First-principles data

According to HSE06 ΔSCF on r2SCAN+rVV10 geometries, a surface Zn atom (bonded to 3 O, and to C of the adsorbate; 1.0 Å below the adsorbate-free surface's top heavy atom) beside reacted GaEt3 (split into C4H10Ga (on O) and C2H5 (on Zn)) on hydroxylated wurtzite ZnO(0001) surface with 5.6 OH per nm² in bridge sites (surface concentration Γ = 0.92 nm⁻²) (remark: its lab check passed, but had no case like this; the slab has an unscreened polarization field; the slab's own field lowers the top's lines by roughly 0.2 eV against the substrate's; other products may be lower) has a Zn 2p3/2 binding energy shift relative to the substrate peak of -0.17 eV.